DFT results

According to DFT-HSE06, KAlO$_2$ (I$\bar{4}$2d, tetragonal) has a calculated band-gap energy of 5.83 eV.
At the DFT-HSE06 level, AlBNP (P3m1, trigonal) shows a calculated minimum vertical band gap of 2.267 eV.
At the DFT-PBEsol level, Zn4P2IBr (I-4) shows an elastic constant C$_{33}$ of 71.40 GPa, an elastic constant C$_{44}$ of 24.61 GPa, a ν$_{VRH}$ of 0.319, an isotropic aggregate V$_P$ of 3.952 km/s, a polycrystalline transverse sound velocity of 2.038 km/s and a θ$_D$ from the mean sound velocity of 235.6 K.
According to HSEsol, Ga$_3$BN$_2$P$_2$ (P$\bar{4}$m2, tetragonal) (on the lattice of Al3BN2P2) has a calculated minimum vertical band gap of 1.201 eV.
According to r²SCAN+rVV10, Ca$_2$TeI$_2$ (R$\bar{3}$m, rhombohedral) has a lowest zone-centre optic mode frequency (negative when imaginary) of 49.57 cm^-1.
At the DFT-PBEsol level, Sc$_6$BCSn$_2$ (Fm$\bar{3}$m, cubic) shows a bulk modulus B$_0$ of 99 GPa.
According to DFT-HSE06, BaPdCuGa (R3m, rhombohedral) (+1.5% biaxial strain in the (0001) plane) has a calculated band-gap energy of 0.00 eV.
According to DFT-r2SCAN, K$_2$AgSb (Cmcm, orthorhombic) (-1.5% uniaxial strain along [100]) has a low-frequency dielectric constant of 10.6.
According to r²SCAN+D4, In$_2$NP (P3m1, trigonal) (at 0.5 GPa) has an average volume per atom of 20.0 A^3/atom.
At the DFT-r2SCAN level, Lu$_3$Zr (Pm$\bar{3}$m, cubic) shows a formation energy of 0.09 eV per atom.
According to PET-OMat-S (machine-learned potential), Cl6 Ge1 Rb1 Sc1 (P312) has an average volume per atom of 32.5 A^3/atom.
At the DFT-PBEsol level, Ti$_3$Ir$_2$NiZn$_3$ (P$\bar{6}$2m, hexagonal) shows an elastic constant C$_{44}$ of 63.66 GPa, a ν$_{VRH}$ of 0.348, an isotropic aggregate V$_P$ of 4.993 km/s, a polycrystalline transverse sound velocity of 2.411 km/s and a θ$_D$ from the mean sound velocity of 333.8 K.
At the DFT-HSE06 level, YMnCo4 (F-43m) shows a formation energy of -0.19 eV per atom.
At the evGW@r²SCAN level, Rb$_2$BeO$_2$ (I4/mmm, tetragonal) shows a calculated minimum vertical band gap of 5.885 eV.
According to DFT-PBEsol, TaPtIn (F$\bar{4}$3m, cubic) has a formation energy of -0.37 eV per atom.
At the MACE-MPA-0 (machine-learned potential) level, ScPtPdZn (I-4m2) shows a bulk modulus B$_0$ of 142 GPa.
According to DFT (LDA), Ga$_3$AlP$_2$As$_2$ (Pmm2, orthorhombic) has a calculated band-gap energy of 1.19 eV.
At the DFT (LDA) level, SrCaSi (F$\bar{4}$3m, cubic) shows a formation energy of -0.42 eV per atom.
According to MN15, InGaBP3 (P3m1) (-1% biaxial strain in the (0001) plane) has a calculated minimum vertical band gap of 2.614 eV.
At the rVV10 level, SnGe$_3$O$_6$ (R3, rhombohedral) shows an average volume per atom of 14.7 A^3/atom.
At the PBEsol+U level, LaLuCu$_2$O$_2$Se$_2$ (P4mm, tetragonal) shows a lowest zone-centre optic mode frequency (negative when imaginary) of 52.73 cm^-1.
According to SCAN+rVV10, LiRhTe$_2$ (P$\bar{3}$m1, trigonal) has a calculated band-gap energy of 0.00 eV.
At the DFT-HSE06 level, YCuOS (R$\bar{3}$m, rhombohedral) shows a calculated minimum vertical band gap of 2.904 eV and a direction-averaged hole mass m$_h$ (harmonic mean) of 0.765 mₑ.
According to optB88-vdW, Au4Si (I-42m) (-4.5% uniaxial strain along [110]) (remark: doubtful) has an energy difference ΔE with respect to the unstrained lattice of 4.393 meV per atom.
According to vdW-DF-cx, Hf$_3$MoN$_4$ (I4/mmm, tetragonal) has an electronic DOS in a window of about ±0.2 eV centered on the Fermi energy of 0.519 states/eV per atom.
According to SevenNet-l3i5+D3(BJ) (machine-learned potential), Hf$_2$SnGeO$_8$ (C222, orthorhombic) has a formation energy of -2.56 eV per atom.
According to optPBE-vdW, Y$_2$PdAg (P4/mmm, tetragonal) (+2% biaxial strain in the (110) plane) has a lowest zone-centre optic mode frequency (negative when imaginary) of 67.22 cm^-1.
According to optPBE-vdW, GaBP$_2$ (P$\bar{4}$m2, tetragonal) (-0.5% uniaxial strain along [001]) has a calculated band-gap energy of 0.56 eV.
At the DFT-PBEsol level, ScPtCoIn (F$\bar{4}$3m, cubic) (remark: without LO-TO splitting) shows a highest optical phonon frequency at Γ of 241 cm^-1.
According to HSE06+D3(BJ), 2H-WS$_2$ (P6$_3$/mmc, hexagonal) (-4.5% uniaxial strain along [1-100], other dimensions held) has a calculated band-gap energy of 1.59 eV. In the lab, unstrained WS2 (2H, P63/mmc) shows a band gap of 1.4 eV (bulk, indirect).
At the MACE-MPA-0 (machine-learned potential) level, Ca$_2$Pt$_3$Si (R$\bar{3}$m, rhombohedral) shows a bulk modulus B$_0$ of 121 GPa.
At the DFT-PBEsol level, LaAuCu$_2$ (R3m, rhombohedral) (remark: without LO-TO splitting) shows a highest optical phonon frequency at Γ of 205 cm^-1.